DFT results

compound, symmetry, system, method, result
orthorhombic inverse perovskite OSiSr3, -, (001) in-plane biaxial strain of -2.4%, r²SCAN, distance from Si to its farthest first-shell neighbor 3.534 Å; ε⊥ (normal to the (001) plane) 1.538 %
anticotunnite Mg2Si, -, +1.6% [001] uniaxial strain, r²SCAN, distance from Si to its farthest first-shell neighbor 3.083 Å; mean lateral strain ε_lat -0.319 %
Co3Ni4RuSi4, P-1, (100) in-plane biaxial strain of -2%, r²SCAN, distance from Si to its farthest first-shell neighbor 2.783 Å; ε⊥ (normal to the (100) plane) 2.190 %
C2Si3, Imma, -, r²SCAN, distance from Si to its farthest first-shell neighbor 1.908 Å
NbNi2Si2Ta, Pmn2_1, -, r²SCAN, distance from Si to its farthest first-shell neighbor 2.655 Å
GeCl3F3Si, C2/m, at 4 GPa, HSE06+D3, distance from Si to its farthest first-shell neighbor 1.995 Å; volumetric strain -22.81 %
TiCoRhSi, Cmmm, -, r²SCAN, distance from Si to its farthest first-shell neighbor 2.890 Å
Ge2NbSi4W2, Fmm2, -, r²SCAN, distance from Si to its farthest first-shell neighbor 2.713 Å